Compound & System & Theory & Remark & Result \\
\hline
clean (10$\bar{1}$0)-oriented AlN surface & surface N atom (bonded to Al, and to C of the adsorbate; 1.9 Å above the adsorbate-free surface's top heavy atom) beside reacted W(CO)6 (split into C6O5W (on Al and N) and O (on Al)), surface concentration Γ = 1.08 nm⁻² & PBEsol ΔSCF on r2SCAN+rVV10 geometries & its lab check passed, but had no case like this; other products may be lower & core-level N 1s binding energy (from the vacuum level of the adsorbate-free surface, calibrated to one measured line) 403.21 eV; core-level N 1s binding-energy shift (relative to the substrate's own line) 1.85 eV \\
(101)-oriented α-cristobalite SiO$_2$ with surface concentrations of 2.4 × 10¹⁴ OSi(CH3)3/cm² and 2.4 × 10¹⁴ OH/cm² & N atom (in a molecule with no bond to the surface; bonded to N and C) of intact adsorbed benzotriazole, surface concentration Γ = 0.61 nm⁻² & r2SCAN ΔSCF on r2SCAN+rVV10 geometries & its lab check passed, but had no case like this; one of several forms of this termination & core-level N 1s binding energy (from the vacuum level of the adsorbate-free surface, calibrated to one measured line) 404.54 eV \\
am-HfO$_2$ with a surface OH concentration of 6.7 per nm² & N atom (bonded to 2 C and Si, and to Hf of the surface) of intact adsorbed SiH3(NEt2), surface concentration Γ = 0.84 nm⁻² & r2SCAN ΔSCF on r2SCAN+rVV10 geometries & its lab check passed, but had no case like this; one small patch, and a learned potential made the glass & core-level N 1s binding energy (from the vacuum level of the adsorbate-free surface, calibrated to one measured line) 403.53 eV \\
clean (100)-oriented TiN surface & surface N atom (bonded to 5 Ti, and to Hf of the adsorbate; 0.1 Å above the adsorbate-free surface's top heavy atom) beside the adsorbed product of the step Hf(NMe2)3* → Hf(NMe2)2* + NMe2* (earlier: Hf(NMe2)4 dissociates at its bond to NMe2), surface concentration Γ = 0.86 nm⁻² & r2SCAN ΔSCF on r2SCAN+rVV10 geometries & its lab check passed, but had no case like this; the program warned about the relaxation's electronic state; the product may have lower forms & core-level N 1s binding energy (from the Fermi level, calibrated to one measured line) 397.18 eV; core-level N 1s binding-energy shift (relative to the substrate's own line) -0.04 eV; initial-state part of the N 1s shift (relative to the substrate's own line) -0.13 eV; final-state (screening) part of the N 1s shift (relative to the substrate's own line) 0.09 eV \\
β-Si$_3$N$_4$ (10$\bar{1}$0) surface without adsorbates & surface N atom (bonded to 2 Si, and to Zn of the adsorbate; level with the adsorbate-free surface's top heavy atom; one of 2 alike) beside intact adsorbed ZnEt2, surface concentration Γ = 0.76 nm⁻² & HSE06 ΔSCF on r2SCAN+rVV10 geometries & its lab check passed, but had no case like this; at best metastable, as a reacted form is lower & core-level N 1s binding energy (from the vacuum level of the adsorbate-free surface, calibrated to one measured line) 401.52 eV; core-level N 1s binding-energy shift (relative to the substrate's own line) -2.07 eV \\
clean (111) surface of copper & N atom (bonded to 3 C, and to Cu of the surface) of intact adsorbed (3-dimethylaminopropyl)dimethylindium, surface concentration Γ = 1.14 nm⁻² & PBEsol ΔSCF on r2SCAN+rVV10 geometries & its lab check passed, but had no case like this; partly dissociated, with a bond stretched by over 18%; at best metastable, as a reacted form is lower & core-level N 1s binding energy (from the Fermi level, calibrated to one measured line) 399.64 eV \\
fluorine-passivated Si(100)-2×1 surface with a single F on every dimer atom & N atom (bonded to 2 C and Hf; N-C 1.45 Å, N-Hf 2.06 Å) of intact adsorbed HfCp(NMe2)3, surface concentration Γ = 0.85 nm⁻² & PBEsol ΔSCF on r2SCAN+rVV10 geometries & its lab check passed, but had no case like this; partly dissociated, with a bond stretched by over 18%; at best metastable, as a reacted form is lower & core-level N 1s binding energy (from the vacuum level of the adsorbate-free surface, calibrated to one measured line) 403.64 eV \\
clean (10$\bar{1}$0)-oriented GaN surface & surface N atom (bonded to 3 Ga, and to Zr of the adsorbate; 0.1 Å below the adsorbate-free surface's top heavy atom; one of 2 alike) beside intact adsorbed ZrCl4, surface concentration Γ = 1.01 nm⁻² & r2SCAN ΔSCF on r2SCAN+rVV10 geometries & its lab check passed, but had no case like this & core-level N 1s binding energy (from the vacuum level of the adsorbate-free surface, calibrated to one measured line) 401.79 eV; core-level N 1s binding-energy shift (relative to the substrate's own line) 0.00 eV; initial-state part of the N 1s shift (relative to the substrate's own line) 0.00 eV; final-state (screening) part of the N 1s shift (relative to the substrate's own line) 0.00 eV \\
Si$_{0.5}$Ge$_{0.5}$(100)-(2×1) slab whose dimer atoms each carry one H & N atom (in C9H17N2Zr; bonded to 2 C and Zr; one of 2 alike) of the adsorbed product of the step Si-H* + ZrCp(NMe2)3 → Si-Zr(C5H5)(NMe2)2* + HNMe2, surface concentration Γ = 0.82 nm⁻² & r2SCAN ΔSCF on r2SCAN+rVV10 geometries & its lab check passed, but had no case like this; one random arrangement of the alloy; the product may have lower forms & core-level N 1s binding energy (from the vacuum level of the adsorbate-free surface, calibrated to one measured line) 402.66 eV \\